KAuCdS2 (space group P2/c) by DFT-HSE06 => computed electronic band gap 3.0 eV
Na4BaAs2 (space group R-3m), +3% biaxial strain in the (10-10) plane by DFT (LDA) => computed electronic band gap 0.3 eV